First-principles data

Pd2 Sb2 Sr1(100) in P4/nmm, film 6.9 angstroms in thickness
functional: HSE
remark: doubtful: it includes the strain energy of another functional's geometry
surface energy γ: 0.77 J/m^2

Sr2MgSb2 in Cmc21, (100) surface, 4.7 Å film
functional: HSE
surface energy γ: 0.68 J/m^2

Al7 Ta6(10-11) in R-3m, film 13.1 angstroms in thickness
functional: HISS
remark: doubtful: it includes the strain energy of another functional's geometry
surface energy γ: 2.24 J/m^2

Cr1 Ir1(100) in Pmma, film 12.5 angstroms in thickness
functional: SevenNet-l3i5 (machine-learned potential)
surface energy γ: 2.74 J/m^2

Cu1 Si1 Sr2(11-20) in R3m, film 8.3 angstroms in thickness
functional: HSE
remark: doubtful: it includes the strain energy of another functional's geometry
surface energy γ: 0.66 J/m^2

Ag1 Pt1 Sc1(100) in P4/nmm, film 8.7 angstroms in thickness
functional: HSEsol+SOC
remark: doubtful: it includes the strain energy of another functional's geometry
surface energy γ: 1.66 J/m^2

Li1 O6 Ru1 Sr2(100) in I4/m, film 5.4 angstroms in thickness
functional: LDA
remark: doubtful: it includes the strain energy of another functional's geometry
surface energy γ: 1.43 J/m^2

Ca2MgSbBi in Cmc21, (010) surface, 8.7 Å film
functional: HSE
surface energy γ: 0.58 J/m^2

Nb1 Sb1 Zr1(100) in Pnma, film 3.7 angstroms in thickness
functional: optB88-vdW
remark: doubtful: it includes the strain energy of another functional's geometry
surface energy γ: 1.85 J/m^2

Au4 Pt5(100) in I4/mmm, film 8.5 angstroms in thickness
functional: r²SCAN+SOC
surface energy γ: 1.76 J/m^2

Fe1 Si2 Zr2(100) in P4/mbm, film 12.3 angstroms in thickness
functional: optB88-vdW
remark: doubtful: it includes the strain energy of another functional's geometry
surface energy γ: 2.15 J/m^2

Sr2CaAu in Pnma, (010) surface, 5.2 Å film
functional: PET-OMAD-S (machine-learned potential)
surface energy γ: 0.35 J/m^2

Cu3 Ni1(001) in Pmmn, film 4.3 angstroms in thickness
functional: LDA
remark: doubtful: it includes the strain energy of another functional's geometry
surface energy γ: 1.98 J/m^2

O6 Ti2 V1(100) in Pnnm, film 7.0 angstroms in thickness
functional: CHGNet 0.3.0 (machine-learned potential)
surface energy γ: 0.54 J/m^2

Bi2 Li4 Sr1(10-10) in R-3m, film 6.9 angstroms in thickness
functional: rev-vdW-DF2
remark: doubtful: it includes the strain energy of another functional's geometry
surface energy γ: 0.79 J/m^2

Ga1 Rh1 Zn2(0001) in P63/mmc, film 11.9 angstroms in thickness
functional: GGA-PBEsol
surface energy γ: 1.22 J/m^2